Computed values

- clean (100)-oriented TiN surface, N atom (in C4H12NSi; bonded to H, C and Si, and to Ti of the surface) of the adsorbed product of the step SiH2(NHtBu)2 → SiH2(NHtBu)* + NHtBu*, coverage 0.86 per nm²: r²SCAN on r²SCAN+rVV10 geometries (remark: the program warned about the relaxation's electronic state; the product may have lower forms) Bader charge of N (ground state) -1.62 e
- rhombohedral LaAlO3, N-Si pair (NO–SiAl), charge 0, atom: N with 1 Si at 1.79 Å, 1 Al at 1.95 Å and 4 La at 2.52 to 2.77 Å, part of the defect: r2SCAN meta-GGA Bader charge of N (ground state) -2.05 e
- non-crystalline InGaZnO4 carrying 6.9 OH per nm² of surface, N atom (in C2H7NSi; bonded to 2 C and Si; accepting an H bond from O) of the adsorbed product of the step O-H* + O-SiH(NMe2)2* → (O)2SiH(NMe2)* + HNMe2 (earlier: SiH(NMe2)3 binds at O-H and loses NMe2 as HNMe2), coverage 0.86 per nm²: r²SCAN on r²SCAN+rVV10 geometries (remark: one small patch, and a learned potential made the glass; the surface is metastable, as it has a lower form; the product may have lower forms) Bader charge of N (ground state) -1.52 e, Bader charge of N (with the core hole, counting its charge) -1.33 e, adsorbate's gain of Bader electrons with the core hole (which overstates the charge transfer) 0.18